{"compound": "AlPtCr", "space_group": "P63/mmc", "method": "DFT (PBEsol)", "remark": "not the ground state", "heat of formation [eV/atom]": -0.44}
{"compound": "Ge2H6O2Te", "space_group": "Cmcm", "method": "r2SCAN+D3(BJ)", "heat of formation [eV/atom]": 0.01}
{"compound": "Ga2Au2Pt3", "space_group": "R-3m", "method": "DFT (PBEsol)", "heat of formation [eV/atom]": -0.32}
{"compound": "AuCs5AsP", "space_group": "R-3m", "system": "R-3m ordered phase, 0% dissimilar pairs", "method": "HSE06 hybrid DFT", "heat of formation [eV/atom]": -0.37}
{"compound": "In2ZnNb3", "space_group": "P4/mmm", "method": "PET-MAD-S 1.6 (machine-learned potential)", "heat of formation [eV/atom]": -0.04}
{"compound": "CuFr4Br3", "space_group": "Cmmm", "method": "DFT (PBEsol)", "heat of formation [eV/atom]": -1.18}
{"compound": "GaInAg2SeTe3", "space_group": "Cm", "system": "Cm ordered phase, 50% dissimilar pairs", "method": "r2SCAN meta-GGA", "heat of formation [eV/atom]": -0.37}
{"compound": "Ti3Y5N8", "space_group": "R-3m", "method": "HSE06 hybrid DFT", "remark": "doubtful: it includes the strain energy of another functional's geometry", "heat of formation [eV/atom]": -1.69}